Computed values

1. diamond-cubic Ge (Fd-3m), C on a lattice site complexed with N on a lattice site, experimental lattice constants, 0 charge state, S = 1/2, approximate C_3v symmetry: r²SCAN on HSE06 geometries total spin-up minus spin-down population of the C atoms 0.63 electrons, total spin-up minus spin-down population of the Ge atoms 0.36 electrons, total spin-up minus spin-down population of the N atoms 0.01 electrons
2. clean Rh(111) surface, reacted SiH2 (split into SiH (on Rh) and H (on Rh)), coverage = 1.01/nm2: r²SCAN on r²SCAN+rVV10 geometries (remark: other products may be lower) work function of the adsorbate-covered surface 5.03 eV
3. oxygen vacancy in amorphous In–Ga–O (In:Ga = 3:1), 180-atom model no. 2: HISS + transition-state theory with r²SCAN prefactors (remark: a learned potential made the glass; not checked against measurements) log10 D (cm²/s) at 100 °C, q = +2 -26.7, log10 D (cm²/s) at 200 °C, q = +2 -21.1, log10 D (cm²/s) at 300 °C, q = +2 -17.4, log10 D (cm²/s) at 400 °C, q = +2 -14.8
4. amorphous InGaZnO_x (In/Ga/Zn molar ratio 2/3/1), O atom (bonded to 1 In and 2 Ga; 3.59 Å from the defect) at an O vacancy holding one H (charge +1; as H on metal; the missing O was bonded to 1 In and 2 Ga; nearest metals Ga at 1.8 Å, In at 2.2 Å, Ga at 2.5 Å, Ga at 3.4 Å and Ga at 3.8 Å): DFT (r2SCAN) (remark: such values missed their lab check; a learned potential made the glass) ¹⁷O quadrupolar coupling constant C_Q 4.80 MHz, asymmetry parameter η of the electric field gradient tensor 0.64
5. an extra Sb atom in amorphous MoN, relaxed from the largest voids, mean over sites: PBEsol on r²SCAN geometries (remark: not checked against measurements; a learned potential made the glass; an estimate, as the glass settled further at some sites) heat of solution relative to bulk Sb 1.45 eV
6. aniline adsorbed on β-Si3N4(0001) with 6.0 Si-H and 6.0 NH per nm², intact molecule, surface coverage 0.67 nm^-2: rev-vdW-DF2//r²SCAN+rVV10 (remark: not checked against measurements) ΔE_ads (negative means binding) -0.60 eV
7. the reaction SiOCH(CH3)2* → CH3CH(CH3)O* + Si* on Si/Ti-terminated Ti5Si3(0001): optB88-vdW//rev-vdW-DF2 (remark: not checked against measurements; the program warned about an electronic state) surface reaction energy ΔE, each adsorbate in its own cell -1.29 eV
8. Mn-on-Si substitution at the tetragonal-WSi2(110)/3C-SiC(111) coincidence interface, Si-terminated on the SiC side, one solute atom per 0.71 nm², with SiC strained -1.7% and -2.5% to fit a 4:9 surface-cell match at 0.2° rotation: DFT (PBEsol) (remark: not checked against measurements; an idealized interface, with no sites tried inside the SiC) segregation energy at the most stable site, relative to a substitutional site in bulk WSi2 (negative = favorable segregation) -1.29 eV
9. anatase (TiO2), N incorporated on the O sublattice complexed with N incorporated on the O sublattice, charge +1, spin 1/2, about Cs symmetry, nucleus: Ti with 5 O at 1.93 to 2.01 Å and 1 N at 2.05 Å, 2.05 Å from the atom with the most spin: r²SCAN on HSE06 geometries (remark: this charge is never the stable one) spin-up minus spin-down electron count in the atom's Voronoi cell 0.141 electrons
10. amorphous In-Ga-Zn oxide (In:Ga:Zn = 3:2:1), In atom (bonded to 6 O; 3.81 Å from the defect) at an O vacancy (charge +2; the missing O was bonded to 4 In; nearest metals In at 2.2 Å, In at 2.4 Å, In at 2.5 Å, In at 2.5 Å and In at 3.0 Å): DFT (r2SCAN) (remark: such values missed their lab check, which had only other elements; a learned potential made the glass; the sign means little, as η is near 1) ¹¹⁵In C_Q 128 MHz, asymmetry parameter η of the electric field gradient tensor 0.97
11. bare Ru(0001) surface, ordered monolayer of the sulfonic acid C6H6O3S (R-SO3H → RSO3* + ½ H2, R = phenyl), areal density 3.97 nm⁻², 2-molecule supercell: r²SCAN+rVV10 on rev-vdW-DF2 geometries (remark: this kind of calculation missed its lab check; such changes were mostly too negative) WF shift vs. uncoated substrate -2.92 eV
12. amorphous InGaZnO_x (In/Ga/Zn molar ratio 2/1/3), O atom (neighbours Zn at 1.93 Å (which has 4 O), Zn at 2.01 Å (3 O), Zn at 2.07 Å (4 O), In at 2.21 Å (6 O); 3.2 Å from the defect) at interstitial H (charge -1; as H on metal; nearest metals Zn at 1.7 Å, Zn at 1.9 Å, Zn at 2.5 Å, Zn at 2.8 Å and Zn at 3.1 Å): DFT (r2SCAN) (remark: such values missed their lab check; a learned potential made the glass; usually not the lowest form at this charge; includes a lasting rearrangement of the glass) ¹⁷O quadrupolar coupling constant C_Q 2.52 MHz, asymmetry parameter η of the electric field gradient tensor 0.60